Simulation summary

* GeSiTa (P3212): PBEsol a 4.853 Å, lattice parameter c 6.644 Å, crystallographic density Dx 10.35 g/cm³, average nearest-neighbor distance 2.608 Å